First-principles data

PET-OMat-S (machine-learned potential) gives InAlN$_2$ (P3m1, No. 156) (+0.75% uniaxial deformation along [1$\bar{1}$00]) a volume of 13.3 Å³ per atom.